Simulation summary

hexagonal MgSc2N(11-20) (P63/mmc), 6.4 Å slab by GAM -> density of states within about 0.2 eV of the Fermi energy 1.050 states/eV per atom
hexagonal Mg3NiIn3Ge2(10-10) (P-62m), 18.8 Å slab by r²SCAN -> density of states within about 0.2 eV of the Fermi energy 0.282 states/eV per atom
tetragonal Sr4SnP (P4/mmm) by HSE12 -> density of states within about 0.2 eV of the Fermi energy 0.355 states/eV per atom
Ag7In3 (C2/m), (110) surface, 8.1 Å film by GGA-PBEsol (remark: doubtful) -> density of states within about 0.2 eV of the Fermi energy 0.293 states/eV per atom
CoCuInBi (Pmc21) by vdW-DF2 -> density of states within about 0.2 eV of the Fermi energy 0.719 states/eV per atom
tetragonal Ta3Au (P4/mmm) by GGA-PBEsol -> density of states within about 0.2 eV of the Fermi energy 0.903 states/eV per atom, average band velocity magnitude at E_F 3.684 10⁵ m/s
LaIr4Ge6 (I-42m), (001) surface, 4.5 Å film by optB88-vdW -> density of states within about 0.2 eV of the Fermi energy 0.482 states/eV per atom
Ti6Bi2N, film with its surfaces parallel to the (0001) planes, ~14 Å thick, indexed on the ordered crystal's axes by LDA -> density of states within about 0.2 eV of the Fermi energy 1.249 states/eV per atom
orthorhombic Ca3Pt2Au(100) (Cmmm), 4.9 Å slab by v2-sregTM -> density of states within about 0.2 eV of the Fermi energy 0.221 states/eV per atom
tetragonal Mg2TaPt3 (P4/mmm) by OFR2 -> density of states within about 0.2 eV of the Fermi energy 0.421 states/eV per atom
cubic Au4Al(001) (P213), 10.4 Å slab by HSE06 -> density of states within about 0.2 eV of the Fermi energy 0.239 states/eV per atom
monoclinic HfTaSSe3 (Pm), atomically thin sheet, 2-layer slab by r2SCAN+D3(BJ) -> density of states within about 0.2 eV of the Fermi energy 0.350 states/eV per atom
hexagonal Zr4SiC2P(11-20) (P-6m2), 8.4 Å slab by r²SCAN -> density of states within about 0.2 eV of the Fermi energy 0.323 states/eV per atom
Sc6SiSe5, film with its surfaces parallel to the (010) planes, ~12 Å thick ({110} of the parent cubic lattice), outermost Sc replaced by Y by MS-PBEl -> density of states within about 0.2 eV of the Fermi energy 0.513 states/eV per atom
cubic WIr3(111) (Pm-3m), 8.9 Å slab by HSEsol -> density of states within about 0.2 eV of the Fermi energy 0.435 states/eV per atom
monoclinic NbVC (C2/m) by HSE06 -> density of states within about 0.2 eV of the Fermi energy 0.252 states/eV per atom